Crystal & Symmetry & Case & Theory & Remark & Result \\
\hline
Cu2GeS3 & Cm & Cm order & vdW-DF-C09 & - & density of states within about 0.4 eV of the Fermi level 0.352 states/eV per atom \\
monoclinic Ni$_{2}$Se$_{3}$S & C2/m & -0.75% isotropic strain within the (010) plane & rev-vdW-DF2 & - & density of states within about 0.4 eV of the Fermi level 0.500 states/eV per atom; energy relative to the unstrained cell 0.931 meV/atom; mean in-plane stress, positive in tension -1.032 GPa \\
La6Bi3PTe2 & C2/m & on the lattice of La6Bi3PSe2 & HSE06 & - & density of states within about 0.4 eV of the Fermi level 0.286 states/eV per atom \\
cubic TaTe$_{2}$ & Pa$\bar{3}$ & - & HSE06+D3(BJ) & - & density of states within about 0.4 eV of the Fermi level 0.768 states/eV per atom; energy relative to the octahedral (1T) structure 427.6 meV/atom \\
cubic NbFeF$_{6}$ & Fm$\bar{3}$m & antiferromagnetic order between adjacent (311) planes & PBEsol & - & density of states within about 0.4 eV of the Fermi level 0.744 states/eV per atom; largest spin moment on one atom 3.419 μB; energy relative to the ferromagnetic start 115.8 meV per Fe atom \\
Hf5Ge3 & P63/mcm & at 16 GPa & MVS & - & density of states within about 0.4 eV of the Fermi level 0.391 states/eV per atom \\
hexagonal Al$_{2}$Mn$_{6}$ScGe$_{4}$ & P$\bar{6}$m2 & FM & LDA & - & density of states within about 0.4 eV of the Fermi level 0.918 states/eV per atom; spin polarisation near the Fermi level 36.08 %; largest spin moment on one atom 1.403 μB \\
rhombohedral PbCu$_{3}$ & R$\bar{3}$m & - & PBEsol & - & density of states within about 0.4 eV of the Fermi level 0.308 states/eV per atom; energy relative to the Pmmn structure -32.19 meV/atom \\
monoclinic Ni$_{3}$Pt$_{4}$Ir$_{2}$Fe$_{3}$ & P2/m & constrained to the Fe$_{3}$Co$_{2}$Pt$_{4}$Ni$_{3}$ lattice & EV93 & - & density of states within about 0.4 eV of the Fermi level 0.862 states/eV per atom; spin polarisation near the Fermi level -14.70 %; largest spin moment on one atom 3.062 μB \\
rhombohedral Cu$_{2}$Rh$_{6}$Ca$_{3}$Ba & R3m & - & r2SCAN+rVV10 & - & density of states within about 0.4 eV of the Fermi level 0.821 states/eV per atom \\
CdSnAs2 & Ama2 & +1.5% biaxial strain in the (001) plane, other dimensions held & r²SCAN & - & density of states within about 0.4 eV of the Fermi level 0.115 states/eV per atom; energy relative to the unstrained cell 4.170 meV/atom; mean in-plane stress, positive in tension 1.644 GPa \\
V5W3Pd4 & I4mm & I4mm order with 33% unlike pairs & TASK & - & density of states within about 0.4 eV of the Fermi level 0.719 states/eV per atom \\
W3MoCu2Al10 & P4/mmm & +1% biaxial strain in the (001) plane & TM & doubtful: the average over energy may be far from the value at the Fermi level itself, and can even change the other way & density of states within about 0.4 eV of the Fermi level 0.169 states/eV per atom \\
rhombohedral Sb$_{4}$S$_{3}$ & R$\bar{3}$m & - & LAK & - & density of states within about 0.4 eV of the Fermi level 0.092 states/eV per atom \\
trigonal Pt$_{2}$Sn$_{2}$TaSe$_{10}$ & P$\bar{3}$m1 & - & HSE06+D3(BJ) & - & density of states within about 0.4 eV of the Fermi level 0.151 states/eV per atom \\
rhombohedral Y$_{8}$S$_{3}$ & R$\bar{3}$m & - & N12 & - & density of states within about 0.4 eV of the Fermi level 1.056 states/eV per atom \\
tetragonal Pt$_{2}$P & I4/mcm & constrained to the Ni$_{2}$P lattice & SCAN+rVV10 & doubtful: a control may not isolate what it is meant to, or may not be quite as described & density of states within about 0.4 eV of the Fermi level 0.441 states/eV per atom \\
trigonal Zr$_{5}$S$_{2}$Se$_{4}$Te$_{4}$ & P3m1 & constrained to the Pt$_{5}$S$_{2}$Se$_{4}$Te$_{4}$ lattice & r2SCAN+D3(BJ) & - & density of states within about 0.4 eV of the Fermi level 0.276 states/eV per atom \\
In3B3N4P2 & Amm2 & at 5 GPa & r2SCAN+D3(BJ) & doubtful & density of states within about 0.4 eV of the Fermi level 0.183 states/eV per atom \\
Pt2BiN3 & P21 & - & PBEsol & - & density of states within about 0.4 eV of the Fermi level 0.307 states/eV per atom \\
orthorhombic RuTiSi & Pnma & uniaxial strain ∥ [010]: -2% & r²SCAN & doubtful: the average over energy may be far from the value at the Fermi level itself, and can even change the other way & density of states within about 0.4 eV of the Fermi level 0.491 states/eV per atom \\
tetragonal PtCo$_{3}$N & P$\bar{4}$m2 & - & optB88-vdW & not the ground state & density of states within about 0.4 eV of the Fermi level 1.688 states/eV per atom; largest spin moment on one atom 0.969 μB \\
Mg8Pt4Pd2ZnCu & P2/m & - & r²SCAN & - & density of states within about 0.4 eV of the Fermi level 0.329 states/eV per atom \\
trigonal TiNb$_{2}$Ba$_{3}$O$_{9}$ & P$\bar{3}$m1 & pressure: 5 GPa & rMS-RPBEl & - & density of states within about 0.4 eV of the Fermi level 0.228 states/eV per atom \\
monoclinic GaAgSe$_{2}$ & Cm & - & HLE17 & - & density of states within about 0.4 eV of the Fermi level 0.187 states/eV per atom \\
tetragonal CuPdPtCo & P4mm & spiral magnetic structure, 120° turn angle & AM05 & - & density of states within about 0.4 eV of the Fermi level 1.240 states/eV per atom; largest spin moment on one atom 1.762 μB; energy relative to the parallel start 216.5 meV per Co atom \\
orthorhombic BiPd$_{6}$Ca & Cmmm & P4/mmm site ordering & r²SCAN & - & density of states within about 0.4 eV of the Fermi level 0.490 states/eV per atom \\
trigonal TiHf$_{3}$C$_{2}$S$_{2}$ & P$\bar{3}$m1 & +1.2% isotropic strain within the (0001) plane & OFR2 & doubtful: the average over energy may be far from the value at the Fermi level itself, and can even change the other way & density of states within about 0.4 eV of the Fermi level 0.239 states/eV per atom \\
ZrCoGe & Pnma & +2% uniaxial strain along [010] & PBEsol & - & density of states within about 0.4 eV of the Fermi level 0.742 states/eV per atom; energy relative to the unstrained cell 3.584 meV/atom; uniaxial stress, positive in tension 3.612 GPa \\
Ni2AgPb & Fm-3m & - & PBEsol & - & density of states within about 0.4 eV of the Fermi level 0.641 states/eV per atom \\
orthorhombic Co$_{4}$Ti$_{6}$Si$_{3}$Ge$_{3}$ & Amm2 & constrained to the Hf$_{6}$Co$_{4}$Si$_{3}$Ge$_{3}$ lattice & r2SCAN+rVV10 & - & density of states within about 0.4 eV of the Fermi level 0.842 states/eV per atom \\
hexagonal Ni$_{6}$HfGe$_{6}$ & P6/mmm & +0.75% isotropic strain within the (0001) plane & PBEsol+SOC & - & density of states within about 0.4 eV of the Fermi level 0.584 states/eV per atom \\